crystal, space group, system, functional, remark, result
monoclinic hafnium(IV) oxide, -, "La(Hf)–Liᵢ pair, charge 0, atom: Hf with 7 O at 2.00 to 2.40 Å and 1 Li at 2.50 Å, 2.5 Å from the defect", DFT-r2SCAN, -, ground-state partial charge on hafnium from Bader analysis 2.60 e; change in Hf Bader charge relative to the perfect crystal -0.05 e
clean (110) surface of molybdenum, -, "Hf atom (bonded to 4 N) of intact adsorbed Hf(NEtMe)4, surface coverage 0.65 nm⁻²", r²SCAN on r²SCAN+rVV10 geometries, -, "initial-state Bader charge of Hf (no core hole) 2.14 e; Bader charge on core-ionised Hf, counting the hole's positive charge 1.83 e; Bader electrons gained by the adsorbate upon core-hole creation (overestimates the charge transfer) 1.08"
Hf_Ru in a-Ru₃₇Ta₃₇N₂₆, -, arithmetic mean over sites, DFT-r2SCAN, a learned potential made the glass, QTAIM charge of Hf 1.50 e; volume enclosed by the zero-flux surfaces around Hf 12.9 Å3; magnetic moment on Hf 0 μ_B; first-neighbour distance of the Hf atom 2.38 angstrom
Si₀.₅Ge₀.₅(100)-(2×1) slab whose dimer atoms each carry one Cl, -, "Hf atom (bonded to 4 N, and to Cl of the surface) of intact adsorbed Hf(NMe2)4, surface coverage 0.82 nm⁻²", r²SCAN on r²SCAN+rVV10 geometries, "one random arrangement of the alloy; at best metastable, as a reacted form is lower", "initial-state Bader charge of Hf (no core hole) 2.32 e; Bader charge on core-ionised Hf, counting the hole's positive charge 2.30 e; Bader electrons gained by the adsorbate upon core-hole creation (overestimates the charge transfer) 0.20"
molybdenum hemicarbide, "Pbcn, No. 60", Hf(Mo), DFT-r2SCAN, -, q_Bader(Hf) 1.63 e; magnetic moment on the Hf atom 0 μ_B; V_rel 4.3 Å3; nearest Hf–C separation 2.19 angstrom
cubic Y2O3, Ia-3, "Hf on Y's site next to interstitial O, charge +1, on the Y site with 6 O at 2.25 to 2.33 Å, atom: Hf with 7 O at 2.10 to 2.19 Å, part of the defect", DFT-r2SCAN, -, ground-state partial charge on hafnium from Bader analysis 2.60 e
β-phase Si₃N₄(0001) with F and NH densities of 6.0 and 6.0 per nm², -, "Hf atom (bonded to 4 Cl, and to F of the surface) of intact adsorbed HfCl4, surface coverage 0.67 nm⁻²", r²SCAN on r²SCAN+rVV10 geometries, -, "initial-state Bader charge of Hf (no core hole) 2.37 e; Bader charge on core-ionised Hf, counting the hole's positive charge 2.37 e; Bader electrons gained by the adsorbate upon core-hole creation (overestimates the charge transfer) 0.09"
m-zirconium(IV) oxide, -, "Cl(O)–Hf(Zr) pair, charge +1, on the O site with 3 Zr at 2.05 to 2.16 Å, atom: Hf with 6 O at 2.03 to 2.32 Å and 1 Cl at 2.42 Å, part of the defect", DFT-r2SCAN, -, ground-state partial charge on hafnium from Bader analysis 2.59 e
interstitially incorporated Hf in amorphous Ta₇₅Si₂₅, -, "seeded in the largest open-volume sites and relaxed, site-averaged", DFT-r2SCAN, a learned potential made the glass, net atomic charge of Hf at its resting site from Bader analysis 1.16 e; Bader volume of Hf at rest 14.5 Å3; Hf magnetic moment at the energy minimum 0 μ_B; d_NN of Hf at its relaxed site 2.65 angstrom
monoclinic HfO2(010) between W(110) electrodes, -, Hf atom (bonded to 5 O at 2.08 to 2.18 Å and 1 W at 3.15 Å; 4.3 Å from the defect's centre; 3.0 Å into the monoclinic HfO2(010) from the electrode's outer plane) at N on O's site (1.5 Å outside the electrode's outer plane) in a stack, DFT-r2SCAN, one small model of the interface; atoms move off their sites, ground-state atoms-in-molecules (AIM) charge on Hf 2.37 e; electron gain Δn at the core-hole site (bands within ~1 eV of E_F) 0.70
one Hf atom on free-standing monolayer 1T-TiS2 with one S vacancy in the upper face, -, where it lands from above, r²SCAN+rVV10, the atom pulls one of the sheet's from its place, QTAIM charge of Hf 1.70 e; minimum Hf–S separation 2.34 angstrom; minimum Hf–Ti separation 2.87 angstrom
alpha-aluminum(III) oxide, "R3̄c, No. 167", "F(O)–Hf(Al) pair, charge -2, atom: Hf with 5 O at 2.08 to 2.46 Å, 1 F at 2.18 Å and 1 Al at 2.60 Å, part of the defect", DFT-r2SCAN, -, ground-state partial charge on hafnium from Bader analysis 1.21 e
hafnium zirconate, "Pc, No. 7", "C(O)–Mg(Hf) pair, polar orthorhombic polymorph, (001) planes occupied alternately by hafnium and zirconium, defect of net charge -2 at the oxygen position 2.04 to 2.14 Å from 2 Hf and 2.17 Å from 1 Zr", DFT-r2SCAN, -, Bader charge on a single Hf atom at 3.0 Å from the defect centre 2.51 e; Bader charge on a single O atom at 3.0 Å from the defect centre -1.37 e; Bader charge on a single Zr atom at 3.1 Å from the defect centre 2.59 e; Bader charge on a single O atom at 3.2 Å from the defect centre -1.30 e; Bader charge on a single O atom at 3.5 Å from the defect centre -1.32 e; Bader charge on a single O atom at 3.6 Å from the defect centre -1.34 e
Hf_W in a-W₃₉Si₂₃N₃₈, -, arithmetic mean over sites, DFT-r2SCAN, a learned potential made the glass, QTAIM charge of Hf 1.74 e; volume enclosed by the zero-flux surfaces around Hf 12.5 Å3; magnetic moment on Hf 0 μ_B; first-neighbour distance of the Hf atom 2.13 angstrom
hafnon (hafnium(IV) silicate), -, "B(Si)–Y(Hf) pair, in the q = 0 charge state", DFT-r2SCAN, -, Bader charge on a single Hf atom at 5.2 Å from the defect centre 2.71 e